[Al(HCO3)(OH)(H2O)4]⁺(aq), octahedral, singlet, ligand bound by 1 O, protonated at O; ligand, in any protonation state: carbonate; ωB97M-V/SMD//B3LYP-D4 with 12 explicit outer waters; combined IAO charge of all outer-sphere H2O molecules 0.42 e
clean Co(0001), bis(cyclopentadienyl)cobalt adsorbed on a full inhibitor layer of aniline (bound by aniline → C6H6N* + ½ H2; 2.0 per nm²), 1.47 nm² cell; transition-state theory on r2SCAN+rVV10 (remark: not checked against measurements; the inhibitors move aside, over an unknown barrier; with estimated vibrations); Arrhenius activation energy for molecular desorption (250 °C) 0.62 eV; log10 of the pre-exponential factor for molecular desorption in s⁻¹ at 250 °C 16.5; common logarithm of k_des in s⁻¹ for the molecularly adsorbed species leaving intact at 150 °C 9.1; common logarithm of k_des in s⁻¹ for the molecularly adsorbed species leaving intact at 250 °C 10.5; common logarithm of k_des in s⁻¹ for the molecularly adsorbed species leaving intact at 350 °C 11.5
TaN (space group P-62m), Cl trapped at a vacancy of N, Cl next to 5 Ta and 4 N, including the vacancy's formation, Cl taken from Cl2 gas, removed N referred to the pure element; RPBE on rescaled r2SCAN geometries (remark: not checked against measurements); heat of solution without zero-point correction 6.42 eV; ΔE_sol (with r2SCAN ZPE correction) 6.48 eV
Al2O3/SiO2/Si(001), Si atom (bonded to 4 O at 1.60 to 1.66 Å; 2.4 Å into the amorphous SiO2 from the SiO2/Al2O3 interface nearest the channel's upper face) in a stack; r2SCAN ΔSCF on HSE06 geometries (remark: atoms' shifts narrowly missed their lab check; one small model of the interface; the frozen core made Si's shifts 12% too large in test molecules; includes this model's interface dipole); Si 2p core-level shift with respect to the mean binding energy in the silicon interior 3.68 eV
gaseous Pt(acac), name: (acetylacetonato)platinum; ωB97M-V//ωB97X-D3(BJ); Pt 6s character of the added electron's orbital in the geometry-optimised anion 78 %; O 2p character of the added electron's orbital in the geometry-optimised anion 5 %; fraction of the relaxed anion's excess-electron orbital outside the occupied free-atom shells 12 %; r_rms of the extra electron's orbital in the relaxed anion 2.0 Å
single Al adatom on free-standing pristine monolayer h-BN under 6% biaxial tensile strain, at the transition state for passing through; r2SCAN+rVV10; distance of the atom from the monolayer mid-plane 1.35 Å; q_Bader(Al) 1.62 e; μ_Al (Hirshfeld) 0.66 Bohr magnetons; total magnetic moment 1 Bohr magnetons; closest Al–N distance 1.89 Å; energy cost of deforming the sheet 8.37 eV
Ir_6/α-cristobalite SiO2(101) with 4.9 single Si–OH groups per nm², lowest flat-lying form; r2SCAN+rVV10 (remark: the flat form isn't level); minimum intra-cluster Ir-Ir bond length 2.30 Å; shortest bond length to surface H 2.05 Å; net atomic charge summed over the cluster, Bader method 0.06 e; total Hirshfeld spin moment of the cluster 0.1 Bohr magnetons; E_adh (vs. isolated cluster at its as-adsorbed geometry, positive if bound) 2.60 eV
nickel monosilicide (space group Pnma, No. 62), N atoms dispersed at random in the lattice interstices, 12.0 per 100 lattice sites, atoms at rest, averaged over directions; r2SCAN + Kubo-Greenwood on PBEsol geometries (remark: not checked against measurements; a cell changed shape, which a film might not allow); residual electrical resistivity 200 μΩ-cm; residual resistivity per unit defect concentration 17 μΩ cm per % of sites
an O vacancy near the interface of amorphous Al2O3 on ZnO(11-20), 0.5 Å into the amorphous Al2O3 from interface 1, total charge +2, reaction: H in the O vacancy + H on a nearby anion → the vacancy + H2; r2SCAN + transition-state theory with a kT/h prefactor (remark: one path at one site in one model; not checked against measurements); lg(k_f/s⁻¹), ZPE-corrected, at 125 °C 5.2; lg(k_f/s⁻¹), ZPE-corrected, at 400 °C 8.6
body-centered cubic molybdenum, point defect Nb_{Mo}; RPBE (remark: the same calculation in PBEsol missed its lab check); defect relaxation volume 2.1 Å^3; rate of change of formation energy with (110) in-plane biaxial tensile strain -36 meV/%; slope of defect formation energy vs. axial tensile strain, uniaxial stress in the [100] direction -16 meV/%
10-cation-layer free-standing (11-20) slab of hexagonal wurtzite ZnO (P63mc), with 4 H2O taken up on each face per 29 Å² cell; one-shot HSE06 on r2SCAN+rVV10 orbitals and geometries (remark: not checked against measurements; some molecules are loosely bound and turn easily; sensitive to the arrangement of H; the k-mesh can miss a band edge); E_vac − E_CBM(bulk) averaged over both faces 4.87 eV
dissociative electron ionisation of an isolated ZrCl4(AsH3) molecule into ZrCl3(AsH3)⁺, atomic chlorine and 2 outgoing electrons; B2GP-PLYP-D3(BJ)//ωB97X-D3(BJ) (remark: not checked against measurements); thermochemical threshold E_th(0 K) 11.17 eV
amorphous Al2O3 on an amorphous SiO2 substrate, Al atom (bonded to 3 O at 1.73 to 1.87 Å and 1 Al at 2.58 Å; 1.2 Å from the defect's centre; 3.8 Å into the amorphous Al2O3 from the interface) at an O vacancy (charge 0; 4.4 Å into the amorphous Al2O3 from the interface) in a stack; r2SCAN ΔSCF on HSE06 geometries (remark: atoms' shifts narrowly missed their lab check; one small model of the interface; includes a wider rearrangement of the stack; atoms move off their sites; the frozen core made Al's shifts 12% off in test molecules); Al 2p core-level shift (CLS) referenced to the same atom in the defect-free cell -0.39 eV
adsorbate-free InP(110), reaction SiH4(g) → SiH3* + H* (dissociative adsorption; SiH3 goes to the P atom and H to the In atom) at two top atoms that surface each other across a trough (bare In and bare P), 1.47 nm² cell; HSE06-D3(BJ)//r2SCAN+rVV10 (remark: its k-points omit Γ, so the gap may be too wide); theoretical pre-reaction bandgap of the thin slab with surface states included 2.37 eV; position of the slab's highest filled level on the vacuum scale prior to the reaction step -5.83 eV; position of the initial slab's lowest empty electronic state relative to E_vac -3.46 eV; theoretical band gap E_g of the thin slab with surface states at the transition-state geometry 2.37 eV; theoretical electronic gap of the thin slab model with its surface states after reaction and before any product desorbs 2.33 eV
amorphous phase of In-Ga-Zn-O with 4:2:3 cation stoichiometry, O atom (bonded to 1 In, 2 Ga and 1 Zn; 2.31 Å from the defect) at interstitial H (charge -1; as H on metal; nearest metals Ga at 1.8 Å, In at 1.8 Å, Zn at 2.5 Å, In at 2.8 Å and Ga at 2.8 Å); r2SCAN (remark: such values missed their lab check; a learned potential made the glass; usually not the lowest form at this charge); oxygen-17 quadrupolar coupling C_Q -2.25 MHz; asymmetry parameter of the nuclear quadrupole interaction 0.39
gaseous Pt(CO)3(PH3)⁺, doublet, cation of: tricarbonyl(phosphine)platinum; ωB97X-D3(BJ); Hirshfeld charge on Pt 0.28 e; least positive net Hirshfeld charge on one coordinated CO 0.11 e; most positive carbonyl ligand charge (Hirshfeld) 0.13 e; q_Hirshfeld(PH3) 0.38 e; spin population (Hirshfeld) of the platinum atom 0.45; lowest Hirshfeld spin population among the carbonyl ligands 0.13
Nb4N3 (space group I4/mmm, No. 139), neutral point defect Va_{Nb}; optB86b-vdW on r2SCAN geometries (remark: not checked against measurements); E_f (bulk Nb reference) 2.07 eV
amorphous ternary oxide containing indium and gallium in a mole ratio of 1 to 2, In atom (neighbours O at 2.10, 2.13, 2.15, 2.15 and 2.23 Å; nearest metal Ga at 3.18 Å; 3.82 Å from the defect) at an O vacancy holding one H (charge 0; as H on metal; the missing O was bonded to 3 In and 1 Ga; nearest metals Ga at 1.8 Å, In at 2.2 Å, In at 2.4 Å, In at 2.8 Å and Ga at 3.0 Å); LAK on r2SCAN geometries (remark: not checked against measurements; a learned potential made the glass; the isotropic part lacks core polarization; this form is never the stable one in HSE06); A_iso(¹¹⁵In) 79.0 MHz; weakest principal hyperfine coupling to the indium-115 nucleus 76.0 MHz; principal ¹¹⁵In hyperfine coupling constant of intermediate magnitude 77.0 MHz; principal ¹¹⁵In hyperfine coupling constant of greatest magnitude 84.0 MHz
carbon (space group Fd-3m, No. 227), In_C at the (111) intrinsic stacking fault, charge -1; r2SCAN (VASP); Bader charge of In at the site nearest the fault plane 1.3 e; distance from In on the site closest to the fault plane to its nearest C neighbor 1.899 Å; distance of the In atom from its nominal position when occupying the site nearest the fault plane 0.02 Å; Q_Bader(In), far from the fault 1.3 e; shortest nearest-neighbour distance d(In–C) at a site remote from the fault 1.895 Å; off-center displacement of In far from the fault 0.01 Å
gas-phase protolysis transition state [NbF5···(CH3)3CNH2]‡ leading to Nb((CH3)3CNH)F4 + HF, singlet path; ωB97X-D3(BJ); bond-breaking Nb···F distance 2.46 Å; Mayer bond order of the breaking Nb–F bond 0.25; bond-breaking H···N distance 2.29 Å; Mayer bond order of the breaking H–N bond 0.00; r(Nb–N) for the bond being formed 1.98 Å; Mayer bond order (MBO) of the Nb–N bond being formed 1.03
amorphous In-Ga-Zn oxide (In:Ga:Zn = 3:1:2), O atom (bonded to 2 In, 1 Ga and 1 Zn at 1.84 to 2.41 Å), defect-free, quenched sample 4; r2SCAN (remark: such values missed their lab check; a learned potential made the glass); oxygen-17 quadrupolar coupling C_Q 2.07 MHz; asymmetry parameter of the nuclear quadrupole interaction 0.59
an isolated pair of neutral F and Ne atoms, lowest electronic state found; scalar-relativistic r2SCAN; ε_HOMO(R = 2.2 Å) -10.62 eV; ε_HOMO(R = 2.4 Å) -10.70 eV
amorphous phase of In-Ga-Zn-O with 3:2:1 cation stoichiometry, Ga atom (with a share of the trapped electrons; neighbours O at 1.88, 1.92 and 1.94 Å; nearest metal In at 2.62 Å; 2.08 Å from the defect) at an O vacancy holding one H (charge -1; as H on metal; the missing O was bonded to 2 In, 1 Ga and 1 Zn; nearest metals Ga at 2.1 Å, In at 2.1 Å, Zn at 2.4 Å, In at 2.5 Å and In at 3.6 Å); r2SCAN (remark: a learned potential made the glass; metals trap two of the electrons, and in HSE06 such forms are almost never as stable as charge +1; includes a lasting rearrangement of the glass); sphere-projected s population difference for the same atom (defective minus defect-free) 0.09
clean NiAl(110) surface, N atom (bonded to 3 C, and to Al of the surface) of intact adsorbed NMe3, coverage 1.08 per nm²; r2SCAN ΔSCF on r2SCAN+rVV10 geometries (remark: its lab check passed, but had no case like this; the hole is probably overscreened in this small cell); N 1s binding energy (referenced to the Fermi level, calibrated to one measured line) 400.45 eV